{"formula": "amorphous Si3N4 with 4.3 NH2 and 4.3 NH per 100 Å² of surface", "case": "reaction N-H* + Hf(OtBu)4 → N-Hf(OtBu)3* + tBuOH (Hf(OtBu)4 = tetrakis(tert-butoxo)hafnium) at a full inhibitor layer of acetic acid (bound by AcOH + NH2* → C2H3O2* + NH3; 4.3 per nm²), lateral cell area: 1.16 nm²", "xc": "HSE06-D3(BJ)//r2SCAN+rVV10", "remark": "not checked against measurements; from a constrained structure, not a true saddle; its edge-sharing tetrahedra may be unusually reactive; one patch of a glass that a learned potential made; the slab has a lower form", "TS energy relative to separated reactants [eV]": 1.87, "inhibitor-induced shift in transition-state energy (inhibited minus uninhibited surface, each at its best site) [eV]": 2.88}
{"formula": "a-Si:H with 10 at.% H (H12Si108 model)", "case": "reaction Si-H + H2O → Si-OH + H2 of one molecule with one Si-H bond, at one 1.49 Å bond picked as typical, with the attacked Si bonded to H at 1.49, H at 1.49, Si at 2.30 and Si at 2.30 Å, and the leaving H to 1 Si", "xc": "PBE0-D3(BJ) on r2SCAN+rVV10 geometries", "remark": "barely checked against measurements; a learned potential made the glass; some cells of the glass have a lower form; probably about 0.2 eV too low, to judge by coupled cluster on molecules", "transition state energy ETS (referenced to the free gas and pristine glass) [eV]": 1.70}
{"formula": "a-SiO2 (4.1 OH/nm²)", "case": "reaction [CH3O3S]* + MoO2Cl2 → Cl* + [CH3O3S]MoO2Cl at a full inhibitor layer of methanesulfonic acid (bound by MeSO3H + OH* → CH3SO3* + H2O; 3.4 per nm²), lateral cell area: 1.45 nm²", "xc": "r2SCAN+rVV10", "remark": "not checked against measurements; an unconfirmed saddle; one patch of a glass that a learned potential made; the slab has a lower form", "TS energy relative to separated reactants [eV]": 0.89, "surface reaction barrier starting from the adsorbed state [eV]": 1.52}
{"formula": "a-Al2O3 (7.2 OH/nm²)", "case": "reaction WF6 → WF5* + F* at a full inhibitor layer of aniline (bound by aniline + OH* → C6H6N* + H2O; 4.5 per nm²), less one molecule per cell,, lateral cell area: 1.11 nm²", "xc": "HSE06-D3(BJ)//r2SCAN+rVV10", "remark": "not checked against measurements; an unconfirmed saddle; its electronic state is in doubt; one patch of a glass that a learned potential made; the slab has a lower form", "TS energy relative to separated reactants [eV]": 1.08, "surface reaction barrier starting from the adsorbed state [eV]": 1.82, "inhibitor-induced shift in transition-state energy (inhibited minus uninhibited surface, each at its best site) [eV]": 2.58}
{"formula": "bare (100) face of TiN", "case": "reaction [C4H9S]* + MoCp2H2 → H* + [C4H9S]MoH(C5H5)2 (MoCp2H2 = bis(cyclopentadienyl)dihydridomolybdenum) at a full inhibitor layer of butanethiol (bound by BuSH → C4H9S* + ½ H2; 5.6 per nm²), lateral cell area: 1.78 nm²", "xc": "r2SCAN+rVV10", "remark": "not checked against measurements; from a constrained structure, not a true saddle; the reference layer relaxed to a lower form", "TS energy relative to separated reactants [eV]": 4.15, "surface reaction barrier starting from the adsorbed state [eV]": 4.54}
{"formula": "clean (110) facet of W", "case": "reaction HfCpCl3 → Hf(C5H5)Cl2* + Cl* (HfCpCl3 = trichloro(cyclopentadienyl)hafnium) at a full inhibitor layer of aniline (bound by aniline → C6H6N* + ½ H2; 2.0 per nm²), lateral cell area: 1.48 nm²", "xc": "optB88-vdW//r2SCAN+rVV10", "remark": "not checked against measurements; from a constrained structure, not a true saddle", "TS energy relative to separated reactants [eV]": -0.82}
{"formula": "amorphous HfO2 with 6.7 OH per nm²", "case": "reaction O-[C3H9Si]* + HfI4 → O-HfI3* + [C3H9Si]I at a full inhibitor layer of (dimethylamino)trimethylsilane (bound by SiMe3(NMe2) + H* → SiC3H9* + C2H7N; 2.5 per nm²), 1.19 nm² cell", "xc": "rev-vdW-DF2//r2SCAN+rVV10", "remark": "not checked against measurements; from a constrained structure, not a true saddle; one patch of a glass that a learned potential made", "TS energy relative to separated reactants [eV]": 0.28, "surface reaction barrier starting from the adsorbed state [eV]": 0.82}
{"formula": "clean (0001) facet of Ru", "case": "reaction Ru(EtCp)2 → C14H17Ru* + H* (by C-H scission; Ru(EtCp)2 = bis(ethylcyclopentadienyl)ruthenium) at a full inhibitor layer of butanethiol (bound by BuSH → C4H9S* + ½ H2; 5.7 per nm²), less one molecule per cell,, lateral cell area: 1.57 nm²", "xc": "rev-vdW-DF2//r2SCAN+rVV10", "remark": "not checked against measurements; an unconfirmed saddle", "TS energy relative to separated reactants [eV]": 0.61, "surface reaction barrier starting from the adsorbed state [eV]": 1.22, "inhibitor-induced shift in transition-state energy (inhibited minus uninhibited surface, each at its best site) [eV]": 2.45}
{"formula": "clean (110) facet of Mo", "case": "reaction Mo(C6H6)2 → C12H11Mo* + H* (by C-H scission) at a full inhibitor layer of acetic acid (bound by AcOH → C2H3O* + O* + ½ H2; 3.9 per nm²), lateral cell area: 1.54 nm²", "xc": "optB88-vdW//r2SCAN+rVV10", "remark": "not checked against measurements; a structure isn't fully relaxed; the top may be a constrained point on the way into the layer", "TS energy relative to separated reactants [eV]": 1.24, "inhibitor-induced shift in transition-state energy (inhibited minus uninhibited surface, each at its best site) [eV]": 3.87}
{"formula": "carbon-doped oxide (SiCOH) with one CH3 per Si (amorphous Si22C22O33H66 model)", "case": "reaction Si-O + HF → Si-F + H-O of one molecule with one Si-O bond, a single typical 1.62 Å bond between the attacked Si (bound to 3 O, 1 C) and the leaving O (bound to 2 Si, bond angle 150°)", "xc": "rev-vdW-DF2 on r2SCAN+rVV10 geometries", "remark": "barely checked against measurements; the glass is a bond-switching model; probably about 0.2 eV too low, to judge by coupled cluster on molecules", "transition state energy ETS (referenced to the free gas and pristine glass) [eV]": 0.86, "activation energy relative to the molecule's lowest-energy state next to the bond [eV]": 1.31}
{"formula": "amorphous TiO2 with 4.1 OH per nm²", "case": "reaction [C5H5N]H* + Hf(NMe2)4 → [C5H5N]Hf(NMe2)3* + HNMe2 (Hf(NMe2)4 = tetrakis(dimethylamido)hafnium) at a full inhibitor layer of pyridine (bound by pyridine + H* → C5H6N*; 1.4 per nm²), less one molecule per cell,, 1.46 nm² cell", "xc": "optB88-vdW//r2SCAN+rVV10", "remark": "not checked against measurements; a higher saddle may lie on the way; from a constrained structure, not a true saddle; one patch of a glass that a learned potential made", "TS energy relative to separated reactants [eV]": -1.14, "surface reaction barrier starting from the adsorbed state [eV]": 1.12}
{"formula": "2×1-reconstructed Si(100) with both atoms of each dimer terminated by one Cl apiece", "case": "reaction Si2H6 → SiH2(SiH3)* + H* (opening one of the surface's Si-Si bonds), lateral cell area: 1.18 nm²", "xc": "rev-vdW-DF2//r2SCAN+rVV10", "remark": "r2SCAN+rVV10 missed its lab check on barriers; a higher saddle may lie on the way", "TS energy relative to separated reactants [eV]": 1.81}